r²SCAN predicts that Li2HfS3 (space group C2/m) has a magnetization M of 0.00 Bohr magnetons per atom.
r²SCAN predicts that Hf2ZrSnN (space group Cmcm) has a magnetization M of 0.00 Bohr magnetons per atom.
HSEsol predicts that Lu2Te3 (space group Fddd) has a magnetization M of 0.00 Bohr magnetons per atom.
r2SCAN+rVV10 predicts that LaNiCl (space group P-3m1) has a magnetization M of 0.00 Bohr magnetons per atom.
r²SCAN predicts that MgHf3O (space group Cmcm) has a magnetization M of 0.00 Bohr magnetons per atom.
r2SCANh predicts that rock-salt BaTe (space group Fm-3m) has a magnetization M of 0.00 Bohr magnetons per atom.
r²SCAN gives Pr2MgFeO6 (space group C2/m) (remark: 4f moments left out) a magnetization M of 0.00 Bohr magnetons per atom.
r²SCAN predicts that Ti2WB2 (space group P4/mbm) has a magnetization M of 0.00 Bohr magnetons per atom.
r²SCAN predicts that YAgAl2 (space group R-3m) has a magnetization M of 0.00 Bohr magnetons per atom.
r²SCAN predicts that Y2ScN3 (space group P-3m1) has a magnetization M of 0.00 Bohr magnetons per atom.
r2SCAN+D4 gives TiSe5 (space group Cmcm) a magnetization M of 0.00 Bohr magnetons per atom.
HSE predicts that Na6PdF8 (space group Fm-3m) (remark: the magnetic order is undecided) has a magnetization M of 0.00 Bohr magnetons per atom.
r²SCAN predicts that TlPr3O6 (space group Ia-3) (remark: 4f moments left out) has a magnetization M of 0.00 Bohr magnetons per atom.
HSE gives YAlGeO5 (space group Pbam) a magnetization M of 0.00 Bohr magnetons per atom.
HSE gives ordered CdSn0.5Si0.5P2 (space group I-4) a magnetization M of 0.00 Bohr magnetons per atom.
r2SCAN+rVV10 predicts that Ba2YInTe5 (space group Cmc2_1) has a magnetization M of 0.00 Bohr magnetons per atom.